Task: estimate the HISS result for Ir at the Al position in purple plague (gold dialuminide) (space group Fm-3m) (1 in 16).
Answer: density of states within about 0.4 eV of the Fermi level 0.290 states/eV per atom

Q: What does DFT-r2SCAN give for a neutral Pd monovacancy (4-fold site) in palladium phosphide (Pd2P) (space group P31m) (27-atom cell)?
A: The density of states within about 0.4 eV of the Fermi level is 0.501 states/eV per atom.

Q: What does r²SCAN+D3(BJ)-ATM give for a neutral Cu monovacancy (site 2 of 2) in intermetallic PtCuAl (space group P-3m1) (36-atom cell)?
A: The density of states within about 0.4 eV of the Fermi level is 0.320 states/eV per atom.

Q: What does MGGAC give for Ge at the Ga position (next to 6 Cr, 4 Ga and 4 Mn) in intermetallic Cr3MnGa2 (space group P4mm) (1 in 8)?
A: The density of states within about 0.4 eV of the Fermi level is 0.726 states/eV per atom.